{"formula": "monoclinic ZnSnSbAs", "sg": "#9", "case": "Nb incorporated on the Sn sublattice, in the growth that favours it most", "xc": "r²SCAN+rVV10 with HSE06 band edges", "formation energy in the +1 charge state with the Fermi level at the valence band maximum [eV]": 2.45, "formation energy in the 0 charge state with the Fermi level at the valence band maximum [eV]": 2.34, "formation energy in the -1 charge state with the Fermi level at the valence band maximum [eV]": 2.67, "formation energy in the -2 charge state with the Fermi level at the valence band maximum [eV]": 4.06}
{"formula": "hexagonal Rb2Se2", "sg": "#189", "case": "Cl incorporated on the Se sublattice, site 4h at 1/3 2/3 0.2, in the growth that favours it most", "xc": "r²SCAN+rVV10 with HSE06 band edges", "formation energy in the +1 charge state with the Fermi level at the valence band maximum [eV]": 0.57, "formation energy in the 0 charge state with the Fermi level at the valence band maximum [eV]": 0.59, "formation energy in the -1 charge state with the Fermi level at the valence band maximum [eV]": 1.63}